Calculated properties

[r2SCAN] LaAuAs (11-20) surface (space group P6_3/mmc), thickness t = 6.6 Å: calculated band gap = 0.00 eV
[r2SCAN] Pb4Sn3S7 (space group Cm), neutral Sn-on-Pb antisite (site 3 of 4), 42-atom cell: calculated gap between filled and empty levels = 0.085 eV
[PET-MAD-S 1.6 (machine-learned potential)] SrAl (space group Cmcm), neutral Al-on-Sr antisite (Al_Sr), in the aluminum-rich limit, using a cell of 32 atoms: defect formation energy = 0.12 eV
[LDA] Li2NiCuO4 (space group P2/m): density of states within about 0.4 eV of the Fermi level = 0.217 states/eV per atom
[PBEsol] IrNiCu4Ag (space group Cm): energy of formation = 0.17 eV per atom
[PBEsol] MgHg2Te3 (space group Cmc2_1): volume = 34.1 Å³ per atom
[BEEF-vdW] Ta2Ru (space group Cmcm), neutral vacant Ta site (Vac_Ta) (next to 4 Ru and 10 Ta), in the ruthenium-rich limit, using a cell of 36 atoms (remark: doubtful: it includes the strain energy of another functional's geometry): defect formation energy = 1.94 eV
[PET-OMat-S (machine-learned potential)] MgSc2Se (11-20) surface (space group R-3m), thickness t = 5.4 Å: surface energy = 0.83 J/m²
[r2SCAN+D3(BJ)+SOC] TaB2 (space group I41/amd): density of states within about 0.2 eV of the Fermi level = 0.291 states/eV per atom
[rVV10] Ba2NiF6, slab cut parallel to the (0001) plane, around 9 Å in thickness, indices relative to the ordered structure's axes, outermost Ba exchanged for Pb: ionization potential = 5.67 eV
[PBEsol] Pd2Si (space group Fm-3m), Bi-for-Si substitution (Bi_Si), 1/8 substitution: substitution energy = 2.56 eV
[r2SCAN+rVV10] Sc4Pd2Al (0001) surface (space group R-3m), thickness t = 14.7 Å: work function = 2.81 eV
[LDA] Ba3Mn2WO9 (space group P-3m1): largest spin moment on one atom = 3.519 μB
[TM] IrNiGe2 (space group Pmc21), neutral Ge vacancy (next to 2 Ge, 2 Ir and 4 Ni), 32-atom cell, from the pure elements (remark: doubtful: it includes the strain energy of another functional's geometry): defect formation energy = 3.44 eV
[WC] Zr3Ti3GaSb2 (space group P-62m): calculated band gap = 0.00 eV
[PBEsol] RbK2Bi (space group P-6m2): volume = 46.0 Å³ per atom
[rev-vdW-DF2] Sc4In2AlN7 (space group Cm), neutral vacant In site (Vac_In) (site 2 of 2), calculated in a cell of 42 atoms (remark: doubtful: the moment doesn't fit the electron count, so bands are partly filled on this k-mesh): net spin moment of the cell = 1.835 μB, largest spin moment on one atom = 0.259 μB
[PBEsol] Pt3SeTe5 (space group P31m), neutral Te-on-Pt antisite, 27-atom cell: density of states within about 0.4 eV of the Fermi level = 0.427 states/eV per atom
[PBEsol] Mg3Y3PdCuAl (space group P3), neutral Pd-on-Mg antisite (Pd_Mg), calculated in a cell of 27 atoms: density of states within about 0.4 eV of the Fermi level = 0.747 states/eV per atom
[BEEF-vdW] V3Pd4 (space group P6/mmm), neutral O interstitial (O_i), calculated in a cell of 28 atoms: density of states within about 0.4 eV of the Fermi level = 0.841 states/eV per atom
[HSE06] Y2Pt3CuGa4 (space group P-4m2), neutral Pt-on-Ga antisite (Pt_Ga) (site 3 of 3), calculated in a cell of 30 atoms: density of states within about 0.4 eV of the Fermi level = 0.413 states/eV per atom
[r2SCAN+SOC] YInSe2 (11-20) surface (space group R3m), thickness t = 8.1 Å: ionization potential = 4.72 eV
[PBEsol] Mo4MnB2Si (space group Fmmm), Cr substituting for Mo, 1 in 16 (remark: not the ground state): lattice constant a = 8.294 Å, lattice constant b = 8.259 Å, lattice constant c = 10.96 Å, mean distance from the doped site to its 3 nearest neighbours = 2.194 Å, change in volume per atom = -1.012 %
[PBEsol] PtAu2 (space group P-3m1): density of states within about 0.4 eV of the Fermi level = 0.443 states/eV per atom
[PBEsol] NiPtBi2O8 (space group P2/m), Sb-for-Bi substitution (Sb_Bi), 1/4 substitution (remark: doubtful): substitution energy = -1.67 eV
[HSE03] Zr2S3 (space group P-31c), Ta-for-Zr substitution (Ta_Zr) (site 2 of 3), 1/16 substitution: density of states within about 0.4 eV of the Fermi level = 0.369 states/eV per atom
[DD-RSH-CAM] Al3PSb2 (space group Pm): calculated widest gap near the Fermi level = 1.295 eV, calculated gap between filled and empty levels = 1.295 eV
[PBEsol+DMFT] MnFeCoNi (space group I-4m2): largest lasting moment of a d shell in the paramagnet = 1.957 μB, largest instantaneous moment of a d shell = 2.704 μB, mass enhancement of the quasiparticles = 3.171
[r2SCAN+SOC] Ti2AgAl3 (space group Cmmm), (010) surface, 6.2 Å film: calculated band gap = 0.00 eV
[HSE06] SrPt2In2 (space group P-1): density of states within about 0.4 eV of the Fermi level = 0.399 states/eV per atom
[PBEsol] SrCu3 (11-20) surface (space group R-3m), thickness t = 6.2 Å: work function = 3.59 eV
[r2SCAN] Co2AlSi2 (space group P-3m1), Cu substituting for Al, 1 in 6: density of states within about 0.4 eV of the Fermi level = 0.366 states/eV per atom